pristine Ru(0001), ordered monolayer of the carboxylic acid C9H18O2 (R-COOH → RCOO* + ½ H2, R = octyl), 3.97 molecules per nm², 1 per cell
functional: BEEF-vdW on rev-vdW-DF2 geometries
remark: this kind of calculation missed its lab check; such changes were mostly too negative
work function change upon coating: -1.43 eV

MoI₄* + H* -> MoI₃* + HI* step on the Si-terminated tetragonal MoSi₂(112) slab
functional: harmonic transition-state theory on rev-vdW-DF2
remark: this method missed its lab check on barriers; close to its periodic image, so may depend on the cell's size; further bonds break past the saddle
lg(k_f/s⁻¹) at 200 °C, site-normalised, unit coverages: -4.1
lg(k_f/s⁻¹) at 300 °C, site-normalised, unit coverages: -1.1
lg(k_f/s⁻¹) at 400 °C, site-normalised, unit coverages: 1.0
log10 of the site-normalized backward rate constant in s⁻¹ at unit coverages, 300 °C: -3.3

MoOBr₄* on Mo(110)
functional: detailed balance with unit sticking on r2SCAN+rVV10//rev-vdW-DF2
remark: the same calculation in rev-vdW-DF2 missed its lab check on binding energies; some starts fell apart, so it may be short-lived
log10 of the rate constant for desorption in s⁻¹ at 200 °C: -58.6
log10 of the rate constant for desorption in s⁻¹ at 300 °C: -45.4
log10 of the rate constant for desorption in s⁻¹ at 400 °C: -36.1

SiI2OC(CH3)(CHC(CH3)(O)) adsorbed on Si-terminated MnP-type RhSi(011) (axes b < a < c)
functional: optB88-vdW//rev-vdW-DF2
remark: the same calculation in rev-vdW-DF2 missed its lab check
formation energy with gas-phase CH₄, H₂O, SiH₄, HI and H₂ molecules as reference: -0.10 eV

(CH₃)₃CN ligand loss from Mo((CH₃)₃CN)(NH)* to give Mo(NH)* and (CH₃)₃CN* on the Mo/N-terminated β-Mo₂N(001) surface
functional: optB88-vdW//rev-vdW-DF2
remark: this method puts whole depositions too far uphill; the program warned about an electronic state
surface reaction energy ΔE, each adsorbate in its own cell: 1.15 eV

gaseous SnMe, name: methyltin
functional: ωB97M-V without VV10//ωB97X-D3(BJ)
electric dipole moment: 0.34 D

hydroxylated monoclinic HfO₂(001) surface (7.6 bridging OH/nm²), C atom (in C3H9Si; bonded to 3 H and Si; one of 3 alike) of reacted SiMe3Cl (split into C3H9Si (on O) and Cl (on Hf)), coverage 0.95 per nm²
functional: r2SCAN ΔSCF on r2SCAN+rVV10 geometries
remark: its lab check passed, but had no case like this; other products may be lower
C 1s XPS binding energy referred to the vacuum level of the surface before adsorption and calibrated to a single measured peak: 288.86 eV

gas-phase ligand exchange Ir(acac)(CO)2 + Al(C2H5)3 → Ir(C2H5)(CO)2 + Al(C2H5)2(acac), acac: acetylacetonate
functional: transition-state theory with Eckart tunneling on r2SCAN-D4//ωB97X-D3(BJ)
remark: not checked against measurements; overstated, as the saddle lies below the reactants
log10 k at 100 °C (high-pressure limit, k in cm³ molecule⁻¹ s⁻¹): -15.7
log10 k at 200 °C (high-pressure limit, k in cm³ molecule⁻¹ s⁻¹): -15.9
log10 k at 300 °C (high-pressure limit, k in cm³ molecule⁻¹ s⁻¹): -16.0
log10 k at 400 °C (high-pressure limit, k in cm³ molecule⁻¹ s⁻¹): -16.0

the gas-phase dissociative electron attachment e⁻ + Ir(EtCp)(cod) → Ir(cod) + EtCp⁻, cod: 1,5-cyclooctadiene
functional: B2GP-PLYP-D3(BJ)//ωB97X-D3(BJ)
remark: not checked against measurements
thermodynamic energy threshold E_thr at 0 K: 3.57 eV

coherent epitaxial Au film on W(100), 1 monolayer
functional: r2SCAN+rVV10
remark: the slab's magnetism may be an artefact
E_vac − E_F: 5.07 eV
shortest bond from the contact layer to a substrate W atom: 2.83 Å
Bader charge q per atom, first atomic layer: -0.52 e
layer-resolved Hirshfeld spin moment per atom of the top layer, absolute value: 0.00 Bohr magnetons
first moment of the top layer's d-projected DOS relative to E_F: -4.11 eV

amorphous Si3N4, reaction Si-N + HCl → Si-Cl + H-N of one molecule with one Si-N bond, at one 1.8 Å bond picked as typical, with the attacked Si bonded to 4 N, and the leaving N to 3 Si at angles of 100° and 135° to the bond
functional: r2SCAN+rVV10
remark: this method missed its lab check on reaction energies; a learned potential made the glass; other bonds change too; the molecule splits at another bond first
reaction free energy (25 °C, 1 bar of each gas): 1.87 eV
reaction free energy (400 °C, 1 bar of each gas): 2.49 eV
reaction free energy (900 °C, 1 bar of each gas): 3.29 eV

amorphous 2:2:1 indium-gallium-zinc oxide, O atom (bonded to 4 In at 2.07 to 2.32 Å), defect-free, quenched sample 7
functional: r2SCAN with semicore states
remark: such values missed their lab check; a learned potential made the glass
nuclear quadrupole coupling constant C_Q of ¹⁷O: 1.40 MHz

wurtzite AlN (P63mc), Al on N's site, charge +3, spin 1/2, about C1 symmetry, nucleus: Al with 4 N at 1.84 to 1.90 Å, 4.57 Å from the atom with the most spin
functional: HSE06 hybrid DFT
remark: this charge is never the stable one; the isotropic part lacks core polarization
²⁷Al Fermi contact coupling A_iso: 16.9 MHz
axial hyperfine coupling constant b of ²⁷Al with A∥ = a + 2b: 1.41 MHz

bare Pt(111) surface, MoO2Cl2 adsorbed on a full inhibitor layer of 3-hexyne (bound by hexyne → C6H9* + ½ H2; 3.0 per nm²), less one molecule per cell,, 1.67 nm² cell, gas at 10 Pa
functional: transition-state theory on optB88-vdW//r2SCAN+rVV10
remark: not checked against measurements; with estimated vibrations
log₁₀ of the equilibrium fractional surface coverage of the undissociated molecule at 400 °C, reactions excluded: -4.6

ferroelectric LiTaO₃, As interstitial, in the growth that favours it most, with chemical potentials relative to the elements of 0 eV for As
functional: r2SCAN with HSE06 band edges
remark: a lower state may be missing; an unsure finite-size correction; not checked against measurements
formation energy at the VBM for charge state +5: -11.91 eV

otherwise H-covered (11-20) surface of 4H-SiC, reaction NH2* → NH2(g) (desorption of a radical) at a surface Si atom, a neighbouring C bears H, 1.07 nm² cell
functional: ωB97M-V//r2SCAN+rVV10
remark: not checked against measurements
reaction energy for desorption: 4.86 eV

EtOH adsorbed on bare RuO2(110), coverage 0.85 per nm², intact
functional: vdW-DF2
shortest adsorbate–surface O–Ru distance: 2.22 Å

clean Ge(001)-(2×1), reaction AsH3(g) → AsH2* + H* (dissociative adsorption; AsH2 goes to the Si atom and H to the Ge atom) at the two atoms of one dimer (bare Ge and bare Si), 2.56 nm² cell
functional: r2SCAN+rVV10
As-Si bond length of the newly formed bond in the product: 2.38 Å
H-Ge bond length of the newly formed bond in the product: 1.54 Å

aqueous half-reaction [Ru(NH3)(H2O)5]⁴⁺ + e⁻ ⇌ [Ru(NH3)(H2O)5]³⁺
functional: r2SCAN-D4/SMD//B3LYP-D4 with 12 explicit outer waters
remark: the method's mean absolute error on like measurements is 0.30 V
E⁰ vs. standard hydrogen electrode: 1.33 V

Au (Fm-3m, No. 225), freestanding 3.06 nm thick membrane with (110) surface orientation, made, 21 atomic layers
functional: RPBE on rescaled r2SCAN geometries
remark: this method missed its lab check on elements' work functions
electron work function: 4.80 eV

the gas-phase dissociative ionization e⁻ + Ga(NEtMe)2 → Ga(NEtMe)⁺ + NEtMe + 2 e⁻
functional: r2SCAN-D4//ωB97X-D3(BJ)
remark: not checked against measurements
thermodynamic energy threshold E_thr at 0 K: 8.25 eV

Rh (Fm-3m, No. 225), Rh-site Y at the energy barrier top for 1/6[11-2] shear on (111)
functional: r2SCAN meta-GGA
Bader charge on Y at the site closest to the fault plane: 1.59 e
distance between yttrium and its closest atom, for Y on the site nearest the fault plane: 2.705 Å
Bader charge on Y in the bulk-like region far from the fault: 1.58 e
shortest bond length of Y in the bulk-like region away from the fault: 2.744 Å
ΔV_rel at a site remote from the fault plane: 9.4 Å³

wurtzite Ga0.75Sc0.25N with B on 2.08% of the cation sites, stress-free, one quasi-random Ga35Sc12BN48 cell, uniform polarization reversal through the layered hexagonal structure
functional: r2SCAN meta-GGA
remark: not checked against measurements
barrier height for polarization switching: 270.0 meV per formula unit
reaction energy of polarization switching, E_final − E_initial, without dopant rearrangement: -0.3 meV per formula unit

OH-terminated α-Al₂O₃(0001) with a bridging-OH coverage of 15.3 per nm², reaction O-H* + TaCl5 → O-TaCl4* + HCl (first ligand exchange), 1.37 nm² cell
functional: RPBE//r2SCAN+rVV10
remark: not checked against measurements
energy of adsorption before reaction, with negative values for bound states: -0.01 eV
energy of the separated products relative to the separated reactants: 0.13 eV
reaction energy from separated reactants to separated products, best site found: -0.07 eV
reaction energy ΔE, separated reactants → adsorbed products (before desorption): 0.19 eV
product desorption energy: -0.06 eV